α-cristobalite SiO$_{2}$(101) with single silanols (one OH per surface Si) at 4.9 per nm², reaction O-ZrCl3* + NH3 → O-ZrCl2(NH2)* + HCl (co-reactant's ligand exchange; following O-H* + ZrCl4 → O-ZrCl3* + HCl; the grafted Zr is bonded to one O and one OH of the surface), surface cell area 1.63 nm²
functional: r²SCAN+rVV10
zero-point energy correction to the activation energy from the adsorbed state: -0.20 eV
zero-point vibrational energy (ZPVE) correction to the TS energy, relative to the separated reactants: -0.07 eV
zero-point vibrational energy (ZPVE) correction to the adsorption energy of the reactant before it reacts: 0.12 eV
zero-point energy correction to the reaction energy from the separated reactants to the separated products: -0.12 eV

H-terminated Si(111) with one H per top-layer Si atom, etch step (*Si)SiH3 + H2O(g) → *SiH + SiH3(OH)(g) (H2O breaking the last Si-Si back bond), surface unit cell of 1.15 nm²
functional: r²SCAN+rVV10
zero-point correction to the activation barrier from the adsorbed state: 0.00 eV
ZPE correction to E$_{TS}$ (referenced to separated reactants): 0.04 eV
ΔZPE_ads (before reaction): 0.03 eV
zero-point energy correction to the reaction energy, from separated reactants to separated products: -0.01 eV